DFT results

| compound | space group | case | theory | result |
|---|---|---|---|---|
| Ta2FeMg2O8 | C2/c, No. 15 | - | HSE | theoretical band gap 3.18 eV |
| Sn2ZrHf3C2 | P3m1, No. 156 | recoil-free γ-ray resonance absorption by tin-119 | r²SCAN | mean isomer shift against CaSnO3 or SnO2 2.02 mm/s |
| Ag2RhSc3 | Cmmm, No. 65 | - | r²SCAN | unscreened plasma energy of free electrons 4.76 eV; least unscreened plasma energy over polarisations 4.46 eV; lowest plasmon 11.56 eV; plasmonic quality −ε1/ε2 at 633 nm 0.47; sunlight absorbed by an opaque piece 40 %; daylight through a 10 nm film 53 % |
| HfZr3Ag2 | P4mm | - | r²SCAN | mean Bader charge (Ag) -1.20 e |
| CsP5 | Pmc2_1, No. 26 | - | r2SCAN+rVV10 | energy above hull 0.0 meV/atom; cohesive energy 3.41 eV/atom; density 2.98 g/cm³ |
| C13H17NO4 | P-1, No. 2 | - | r2SCAN+rVV10 shifted to the HSE06 gap | refractive index at 589 nm (at 39° from b) 1.56; refractive index at 589 nm (at 52° from a) 1.72; refractive index at 589 nm (at 44° from c) 1.75 |
| Ir5RhSc6 | Cmmm, No. 65 | - | r²SCAN | states at the Fermi level per eV per atom of its element (Sc 3d) 0.097; states at the Fermi level per eV per atom of its element (Rh 4d) 0.37; states at the Fermi level per eV per atom of its element (Ir 5d) 0.22 |
| CaMgNi | Pnma | - | r²SCAN | permittivity at 633 nm (ε1) -9.6; permittivity at 633 nm (ε2) 18 |